First-principles data

H-saturated Si(111) (one H bonded to each top Si atom) after 1.7 HCl per nm² have been adsorbed (1.15 nm² supercell) was studied in r²SCAN+rVV10 (remark: a rebuilt layer, which a real surface needn't reach), where its mean net Bader charge before modification, lifted surface Si atoms bonded to 2 added Cl atoms equals 0.67 e.
Within r²SCAN+rVV10, initially clean monoclinic ZrO2(-111) with 6.8 O per nm² each replaced by 2 Br (1.33 nm² supercell) (remark: a rebuilt layer, which a real surface needn't reach) is found to have a mean net Bader charge before modification, lifted surface Zr atoms bonded to 6 added Br atoms of 2.65 e and a mean q_Bader(Zr) after modification, lifted surface Zr bonded to 6 added Br atoms of 2.23 e.
Within r²SCAN+rVV10, bromine-modified amorphous Al2O3 (bare starting surface, 0.9 substitutions/nm², each replacing one O with 2 Br) (1.11 nm² supercell) (remark: a rebuilt layer, which a real surface needn't reach; one patch of a glass that a learned potential made) is found to have a mean QTAIM (Bader) atomic charge in the starting surface, surface Al subsequently bonded to 1 added Br of 2.57 e, an avg. Bader partial charge, surface Al carrying 1 added Br, after modification of 2.55 e, an avg. Al-O back bond length, surface before modification, intact bonds, surface Al with 1 added Br of 1.790 angstrom and a dbb(Al–O), mean over intact back bonds, after modification, surface Al bonded to 1 added Br of 1.796 angstrom.
4H-SiC(000-1):H (one H per top C atom) following adsorption of 3.1 HCl per square nanometre (0.98 nm² supercell) was studied in r²SCAN+rVV10 (remark: a rebuilt layer, which a real surface needn't reach; on the hexagonally stacked one of this polytype's two terraces), where its mean net Bader charge before modification, lifted surface Si atoms bonded to 3 added Cl atoms equals 2.91 e, its mean q_Bader(Si) after modification, lifted surface Si bonded to 3 added Cl atoms equals 2.95 e, its average length on the unmodified surface of the back bonds to C that stay intact, for surface Si later lifted and bonded to 3 added Cl equals 1.873 angstrom and its avg. Si–C backbond length, post-modification (intact bonds only, raised surface Si with 3 added Cl attached) equals 1.844 angstrom.
Within r²SCAN+rVV10, fluorinated anatase TiO2(101), with 5.2 terminal F and 5.2 bridging F per nm², after adsorbing 6.9 HF per nm² (1.16 nm² supercell) (remark: a rebuilt layer, which a real surface needn't reach) is found to have a mean net Bader charge before modification, lifted surface O atoms bonded to 2 added H atoms of -1.18 e, a mean q_Bader(O) after modification, lifted surface O bonded to 2 added H atoms of -1.20 e, an average length on the unmodified surface of the back bonds to Ti that stay intact, for surface O later lifted and bonded to 2 added H of 1.966 angstrom and an avg. O–Ti backbond length, post-modification (intact bonds only, raised surface O with 2 added H attached) of 2.075 angstrom.
Within r²SCAN+rVV10, diamond(111), with one H on each top C atom, after replacing 13.7 H per nm² by Cl (0.88 nm² supercell) (remark: this coverage is unstable against its neighbours, or a lower structure was missed) is found to have a mean QTAIM (Bader) atomic charge in the starting surface, surface C subsequently bonded to 1 added Cl of 0.02 e, an avg. Bader partial charge, surface C carrying 1 added Cl, after modification of 0.12 e, a mean d(C–C) of intact back bonds, pre-modification, surface C receiving 1 added Cl of 1.532 angstrom and an average length of the unbroken C–C back bonds after surface modification, for surface C atoms with 1 added Cl attached of 1.541 angstrom.
Within r²SCAN+rVV10, S/Ag(111) with 3.5 S atoms nm⁻² adsorbed on the originally clean surface (0.86 nm² supercell) is found to have a mean QTAIM (Bader) atomic charge in the starting surface, surface Ag subsequently bonded to 1 added S of -0.02 e, an avg. Bader partial charge, surface Ag carrying 1 added S, after modification of 0.13 e, a mean d(Ag–Ag) of intact back bonds, pre-modification, surface Ag receiving 1 added S of 2.881 angstrom and an average length of the unbroken Ag–Ag back bonds after surface modification, for surface Ag atoms with 1 added S attached of 2.884 angstrom.
Within r²SCAN+rVV10, initially clean rutile GeO2(110) with 2.8 adsorbed HBr molecules per nm² (1.07 nm² supercell) (remark: sensitive to the slab's thickness) is found to have a mean QTAIM (Bader) atomic charge in the starting surface, surface Ge subsequently bonded to 1 added Br of 2.53 e, an avg. Bader partial charge, surface Ge carrying 1 added Br, after modification of 2.40 e, an avg. Ge-O back bond length, surface before modification, intact bonds, surface Ge with 1 added Br of 1.852 angstrom and a dbb(Ge–O), mean over intact back bonds, after modification, surface Ge bonded to 1 added Br of 1.921 angstrom.
a rearranged form of amorphous Ta2O5 with OH, after adsorbing 1.6 HCl per nm² (1.27 nm² cell) was studied in r²SCAN+rVV10 (remark: one patch of a glass that a learned potential made; the starting surface has a lower form), where its mean QTAIM (Bader) atomic charge in the starting surface, surface Ta subsequently bonded to 1 added Cl equals 3.03 e, its avg. Bader partial charge, surface Ta carrying 1 added Cl, after modification equals 3.01 e, its avg. Ta-O back bond length, surface before modification, intact bonds, surface Ta with 1 added Cl equals 1.971 angstrom and its dbb(Ta–O), mean over intact back bonds, after modification, surface Ta bonded to 1 added Cl equals 1.985 angstrom.
F-adsorbed ZrN(100) (θ = 19.1 F/nm², initially adsorbate-free surface) (0.84 nm² supercell) was studied in r²SCAN+rVV10 (remark: a rebuilt layer, which a real surface needn't reach; the slab may be too thin), where its mean net Bader charge before modification, lifted surface Zr atoms bonded to 6 added F atoms equals 1.99 e, its mean q_Bader(Zr) after modification, lifted surface Zr bonded to 6 added F atoms equals 2.79 e, its average length on the unmodified surface of the back bonds to N that stay intact, for surface Zr later lifted and bonded to 6 added F equals 2.295 angstrom and its avg. Zr–N backbond length, post-modification (intact bonds only, raised surface Zr with 6 added F attached) equals 2.279 angstrom.
Within r²SCAN+rVV10, C54-TiSi2(001), restructured from the clean surface, after adsorbing 5.1 I per nm² (1.57 nm² supercell) (remark: a rebuilt layer, which a real surface needn't reach) is found to have a mean QTAIM (Bader) atomic charge in the starting surface, surface Ti subsequently bonded to 1 added I of 1.25 e, an avg. Bader partial charge, surface Ti carrying 1 added I, after modification of 1.35 e, an average length of intact back bonds to Si and Ti before modification, for surface Ti that bonds to 1 added I of 2.634 angstrom and an average length of intact back bonds to Si and Ti after modification, for surface Ti bonded to 1 added I of 2.746 angstrom.
Si0.5Ge0.5(100)-(2×1), with one H on each dimer atom, after adsorbing 2.4 HCl per nm² (1.23 nm² cell) was studied in r²SCAN+rVV10 (remark: a rebuilt layer, which a real surface needn't reach; one random arrangement of the alloy), where its mean net Bader charge before modification, lifted surface Si atoms bonded to 3 added Cl atoms equals 0.76 e and its mean q_Bader(Si) after modification, lifted surface Si bonded to 3 added Cl atoms equals 2.22 e.
Br/Nb(110) with 13.0 Br atoms nm⁻² adsorbed on the originally clean surface (0.92 nm² supercell) was studied in r²SCAN+rVV10 (remark: a rebuilt layer, which a real surface needn't reach), where its mean net Bader charge before modification, lifted surface Nb atoms bonded to 4 added Br atoms equals -0.10 e and its mean q_Bader(Nb) after modification, lifted surface Nb bonded to 4 added Br atoms equals 1.66 e.
the initially clean α-MoO3(010) surface after adsorption of 5.4 HBr molecules per nm² (1.29 nm² supercell) was studied in r²SCAN+rVV10 (remark: a rebuilt layer, which a real surface needn't reach; the slab may be too thin), where its mean net Bader charge before modification, lifted surface Mo atoms bonded to 1 added Br atoms equals 2.80 e, its mean q_Bader(Mo) after modification, lifted surface Mo bonded to 1 added Br atoms equals 2.60 e, its average length on the unmodified surface of the back bonds to O that stay intact, for surface Mo later lifted and bonded to 1 added Br equals 1.959 angstrom and its avg. Mo–O backbond length, post-modification (intact bonds only, raised surface Mo with 1 added Br attached) equals 1.838 angstrom.
restructured clean β-Si3N4(0001) after a surface hydrogen uptake of 2.7 atoms nm⁻² (1.50 nm² supercell) was studied in r²SCAN+rVV10, where its mean QTAIM (Bader) atomic charge in the starting surface, surface Si subsequently bonded to 1 added H equals 3.05 e, its avg. Bader partial charge, surface Si carrying 1 added H, after modification equals 3.09 e, its avg. Si-N back bond length, surface before modification, intact bonds, surface Si with 1 added H equals 1.696 angstrom and its dbb(Si–N), mean over intact back bonds, after modification, surface Si bonded to 1 added H equals 1.775 angstrom.
N-adsorbed InP(110) (θ = 2.7 N/nm², initially adsorbate-free surface) (1.47 nm² supercell) was studied in r²SCAN+rVV10 (remark: a rebuilt layer, which a real surface needn't reach), where its mean net Bader charge before modification, lifted surface In atoms bonded to 1 added N atoms equals 0.87 e and its mean q_Bader(In) after modification, lifted surface In bonded to 1 added N atoms equals 0.68 e.
Within r²SCAN+rVV10, GaN(10-10) with OH singly capping each uppermost Ga and H singly capping each uppermost N, at an adsorbed HF loading of 4.1 per nm² (0.99 nm² supercell) (remark: a rebuilt layer, which a real surface needn't reach) is found to have a mean QTAIM (Bader) atomic charge in the starting surface, surface Ga subsequently bonded to 2 added F of 1.75 e, an avg. Bader partial charge, surface Ga carrying 2 added F, after modification of 1.87 e, an avg. Ga-N back bond length, surface before modification, intact bonds, surface Ga with 2 added F of 1.946 angstrom and a dbb(Ga–N), mean over intact back bonds, after modification, surface Ga bonded to 2 added F of 1.990 angstrom.
Br/Rh(111) with 16.1 Br atoms nm⁻² adsorbed on the originally clean surface (0.75 nm² supercell) was studied in r²SCAN+rVV10 (remark: a rebuilt layer, which a real surface needn't reach; r2SCAN+rVV10's magnetism here may be an artefact), where its mean QTAIM (Bader) atomic charge in the starting surface, surface Rh subsequently bonded to 1 added Br equals -0.05 e, its avg. Bader partial charge, surface Rh carrying 1 added Br, after modification equals 0.11 e, its mean d(Rh–Rh) of intact back bonds, pre-modification, surface Rh receiving 1 added Br equals 2.667 angstrom and its average length of the unbroken Rh–Rh back bonds after surface modification, for surface Rh atoms with 1 added Br attached equals 2.664 angstrom.
Within r²SCAN+rVV10, a-SiO2 with free OH groups (restructured, HCl uptake of 1.4 molecules nm⁻²) (1.45 nm² supercell) (remark: a rebuilt layer, which a real surface needn't reach; one patch of a glass that a learned potential made) is found to have a mean QTAIM (Bader) atomic charge in the starting surface, surface Si subsequently bonded to 1 added Cl of 3.34 e, an avg. Bader partial charge, surface Si carrying 1 added Cl, after modification of 3.29 e, an avg. Si-O back bond length, surface before modification, intact bonds, surface Si with 1 added Cl of 1.628 angstrom and a dbb(Si–O), mean over intact back bonds, after modification, surface Si bonded to 1 added Cl of 1.625 angstrom.
O/Ir(111) with 11.8 O atoms nm⁻² adsorbed on the originally clean surface (0.76 nm² supercell) was studied in r²SCAN+rVV10 (remark: a rebuilt layer, which a real surface needn't reach), where its mean QTAIM (Bader) atomic charge in the starting surface, surface Ir subsequently bonded to 2 added O equals -0.07 e, its avg. Bader partial charge, surface Ir carrying 2 added O, after modification equals 0.54 e, its mean d(Ir–Ir) of intact back bonds, pre-modification, surface Ir receiving 2 added O equals 2.699 angstrom and its average length of the unbroken Ir–Ir back bonds after surface modification, for surface Ir atoms with 2 added O attached equals 2.730 angstrom.
Si–Co–Si-terminated CoSi2(111) dosed from the pristine state to 8.2 adsorbed S per nm² (1.10 nm² supercell) was studied in r²SCAN+rVV10 (remark: a rebuilt layer, which a real surface needn't reach), where its mean QTAIM (Bader) atomic charge in the starting surface, surface Co subsequently bonded to 1 added S equals -1.02 e, its avg. Bader partial charge, surface Co carrying 1 added S, after modification equals -0.65 e, its avg. Co-Si back bond length, surface before modification, intact bonds, surface Co with 1 added S equals 2.291 angstrom and its dbb(Co–Si), mean over intact back bonds, after modification, surface Co bonded to 1 added S equals 2.314 angstrom.
Within r²SCAN+rVV10, a rearranged form of hydroxylated tetragonal SrTiO3(001), SrO-ended, with OH that bridge two Sr and lattice OH, after adsorbing 3.3 HF per nm² (1.21 nm² cell) is found to have a mean QTAIM (Bader) atomic charge in the starting surface, surface O subsequently bonded to 1 added H of -1.33 e, an avg. Bader partial charge, surface O carrying 1 added H, after modification of -1.26 e, an avg. O-Sr back bond length, surface before modification, intact bonds, surface O with 1 added H of 2.535 angstrom and a dbb(O–Sr), mean over intact back bonds, after modification, surface O bonded to 1 added H of 2.744 angstrom.
Within r²SCAN+rVV10, S/Ge(100), coverage 12.5 S nm⁻², adsorbed on the clean p(2×2) buckled-dimer reconstruction (1.28 nm² supercell) (remark: a rebuilt layer, which a real surface needn't reach) is found to have a mean net Bader charge before modification, lifted surface Ge atoms bonded to 4 added S atoms of 0.08 e and a mean q_Bader(Ge) after modification, lifted surface Ge bonded to 4 added S atoms of 1.42 e.
Within r²SCAN+rVV10, H/c-TaN(100) (cubic phase) with 7.8 H atoms nm⁻² adsorbed on the originally clean surface (0.77 nm² supercell) (remark: a rebuilt layer, which a real surface needn't reach; r2SCAN+rVV10's magnetism here may be an artefact; the starting surface has a lower form) is found to have a mean QTAIM (Bader) atomic charge in the starting surface, surface Ta subsequently bonded to 1 added H of 1.90 e, an avg. Bader partial charge, surface Ta carrying 1 added H, after modification of 1.79 e, an avg. Ta-N back bond length, surface before modification, intact bonds, surface Ta with 1 added H of 2.184 angstrom and a dbb(Ta–N), mean over intact back bonds, after modification, surface Ta bonded to 1 added H of 2.212 angstrom.